{"compound": "Ru2Ni2CuAl5", "space_group": "P2/m, #10", "system": "-1.2% strain applied along the [001] axis", "method": "PBEsol", "longest distance from Al to its first shell of neighbours [Å]": 3.059}
{"compound": "Ni2PF", "space_group": "P3m1, #156", "method": "PBE", "energy of formation [eV per atom]": -0.57}
{"compound": "In3GaSe2S2", "space_group": "P3m1", "method": "PBEsol+D3(BJ)", "mean electron mass [electron masses]": 0.09}
{"compound": "MgZn", "space_group": "P63/mmc, #194", "method": "PBEsol", "density of states within about 0.4 eV of the Fermi level [states/eV per atom]": 0.333}
{"compound": "HgZnSe2", "space_group": "R3m", "system": "+0.8% biaxial strain in the (11-20) plane", "method": "Stillinger-Weber (force field)", "energy relative to the unstrained cell [meV/atom]": 0.951, "mean in-plane stress, positive in tension [GPa]": 0.753}
{"compound": "NaNbCl6", "system": "two-dimensional (2D) nanosheet, in-plane strain: -1.5%, biaxial", "method": "HSE06@PBE", "electron affinity [eV]": 4.61}
{"compound": "InGa3TeSe3", "space_group": "P3m1, #156", "system": "biaxial ε_∥ = +2%, (0001) plane", "method": "PBE+D3(BJ)", "volume [Å³ per atom]": 27.6}
{"compound": "AuBi3", "space_group": "P4/mmm, #123", "method": "PBEsol", "lattice constant a [Å]": 3.153, "lattice constant c [Å]": 12.12, "density [g/cm³]": 11.35, "mean distance to the nearest neighbour [Å]": 2.857, "shortest distance from Bi to its first shell of neighbours [Å]": 2.758, "longest distance from Bi to its first shell of neighbours [Å]": 3.303}
{"compound": "Sc2InN3", "space_group": "P-3m1, #164", "system": "+1% strain applied along the [0001] axis", "method": "PBEsol", "volume [Å³ per atom]": 11.8}
{"compound": "Ni4SeTe3", "space_group": "P-3m1, #164", "system": "P-3m1 ordering, 50% unlike pairs", "method": "PBE", "calculated band gap [eV]": 0.00}
{"compound": "Hg5SSe4", "space_group": "R3m, #160", "system": "-1% strain applied along the [0001] axis", "method": "PBE", "energy relative to the unstrained cell [meV/atom]": 0.496, "uniaxial stress, positive in tension [GPa]": -0.538}
{"compound": "H2ZrTeO6", "space_group": "R-3", "system": "at 8 GPa", "method": "GLLB-SC", "calculated smallest direct gap [eV]": 5.748}
{"compound": "Li2TaNbO6", "space_group": "C2", "method": "PW91", "calculated smallest direct gap [eV]": 3.808}
{"compound": "AsCl3", "space_group": "P212121, #19", "method": "MACE-MPA-0+D3(BJ) (machine-learned potential)", "energy of formation [eV per atom]": -0.91}
{"compound": "PbGe4Se2Te3", "space_group": "I4mm, #107", "method": "HSE06", "calculated band gap [eV]": 0.30}
{"compound": "rock-salt CaSe", "space_group": "Fm-3m", "system": "+1.5% uniaxial strain along [110], other dimensions held", "method": "SCAN", "remark": "doubtful", "mean electron mass [electron masses]": 0.40}
{"compound": "alpha-TeVO4", "method": "PBE", "mean electron mass [electron masses]": 2.45}
{"compound": "SrAgFeO3", "space_group": "P2/m, #10", "method": "PBEsol", "mean distance from the Ag site to its 2 nearest neighbours [Å]": 2.046}
{"compound": "Zn2SeTe", "space_group": "Pm", "system": "-1.5% biaxial strain in the (001) plane", "method": "Stillinger-Weber (force field)", "volume [Å³ per atom]": 25.1}
{"compound": "half-Heusler MgCuSb", "system": "biaxial ε_∥ = -0.75%, (001) plane", "method": "AM05", "remark": "without LO-TO splitting", "top optical phonon [cm⁻¹]": 226}
{"compound": "Si3C2Ge", "space_group": "Cm, #8", "system": "biaxial ε_∥ = +0.75%, (001) plane", "method": "r²SCAN", "volume [Å³ per atom]": 13.4}
{"compound": "Ba2LaTaO6", "space_group": "R-3, #148", "system": "biaxial ε_∥ = +4.5%, (0001) plane", "method": "PBE", "mean electron mass [electron masses]": 0.72}
{"compound": "Ga6Se7", "space_group": "P21/m", "method": "PBE", "hole mass (harmonic mean over directions) [m_e]": 0.669}
{"compound": "Ta2O5", "space_group": "Cmmm, #65", "system": "+1.5% strain applied along the [100] axis", "method": "PBE", "lowest optical phonon at the zone centre (negative if imaginary) [cm⁻¹]": -25.59, "mean electronic relative permittivity": 5.475, "long-wavelength refractive index (mean over directions)": 2.340, "experiment": "unstrained Ta2O5 (phase not stated): electronic permittivity = 4.84 (refractive index squared), refractive index = 2.28 (at 400 nm)"}
{"compound": "Ca2GeO4", "space_group": "P63mc", "method": "LAK", "mean electron mass [electron masses]": 0.44}
{"compound": "Ag2Co7Sn3", "space_group": "P3m1, #156", "method": "WC", "remark": "doubtful: it includes the strain energy of another functional's geometry", "energy of formation [eV per atom]": 0.21}
{"compound": "anti-Ruddlesden-Popper Sr4P2O", "method": "SevenNet-l3i5+D3(BJ) (machine-learned potential)", "energy of formation [eV per atom]": -1.61}
{"compound": "Co2GeSi", "space_group": "P21, #4", "method": "MACE-MPA-0 (machine-learned potential)", "volume [Å³ per atom]": 11.5}
{"compound": "NaZnAs", "space_group": "P4/nmm, #129", "system": "biaxial ε_∥ = +2.25%, (001) plane", "method": "PBE", "remark": "without LO-TO splitting", "top optical phonon [cm⁻¹]": 210}
{"compound": "InGaO3", "space_group": "R32", "method": "HSEsol", "calculated smallest direct gap [eV]": 3.044, "experiment": "InGaO3 (β-Ga2O3 type, C2/m): band gap = 3.3 eV (approximate)"}
{"compound": "Fe5Co3", "space_group": "Im-3m, #229", "system": "biaxial ε_∥ = +1.6%, (001) plane", "method": "SevenNet-l3i5 (machine-learned potential)", "energy relative to the unstrained cell [meV/atom]": 0.922, "mean in-plane stress, positive in tension [GPa]": 0.950}
{"compound": "MnPtIn", "space_group": "P63/mmc, #194", "method": "PBEsol", "remark": "doubtful: it includes the strain energy of another functional's geometry", "energy of formation [eV per atom]": -0.16}